Simulation summary

r²SCAN+U run on Li4NiTiO6 in C2 finished: hole effective mass at 9° from [101] = 1.4 m_0, hole effective mass along b = 2.5 m_0, hole effective mass at 10° from [10−1] = 10 m_0
r²SCAN+rVV10 run on Rb2MnP2S6 in P2_1/c finished: hole effective mass at 7° from [10−1] = 8.9 m_0, hole effective mass at 19° from [101] = 32 m_0
r²SCAN+rVV10 run on Bi4Te3Se3 in R3m finished: m* of holes parallel to the (001) plane = 0.34 m_0, hole mass parallel to the c-axis = 0.48 m_0
r²SCAN+U+rVV10 run on RbMgVBr6 in C2 finished: hole effective mass at 4° from the a* axis = 10 m_0, hole effective mass along b = 12 m_0, hole effective mass at 4° from the c axis = 20 m_0